First-principles data

r²SCAN+rVV10//rev-vdW-DF2 run on NO adsorbed on Ir(111) precovered with 1.9 hfac per nm², 1.61 nm² cell, hfac: hexafluoroacetylacetonate (remark: the same calculation in rev-vdW-DF2 missed its lab check on clean surfaces) finished: adsorption energy E_ads (negative = bound) = -2.13 eV
r²SCAN+rVV10//rev-vdW-DF2 run on CO2(ads) on CO-precovered Ru(10-15) with a CO areal density of 8.9 × 10^14 cm⁻², 1.35 nm² cell (remark: the same calculation in rev-vdW-DF2 missed its lab check on clean surfaces; the layer rearranges into a higher form than its reference, and a lower one may exist; the search may have missed a lower arrangement of the layer) finished: adsorption energy E_ads (negative = bound) = -0.74 eV, adsorption energy relative to that on the clean surface (positive = destabilized) = 0.74 eV
r²SCAN+rVV10//rev-vdW-DF2 run on Rh(acac)(cod) adsorbed on Rh(111) precovered with 15.9 Zn per nm², 1.57 nm² cell, acac: acetylacetonate, cod: 1,5-cyclooctadiene (remark: the same calculation in rev-vdW-DF2 missed its lab check on clean surfaces; the slab's lower magnetic state isn't used) finished: adsorption energy E_ads (negative = bound) = -1.04 eV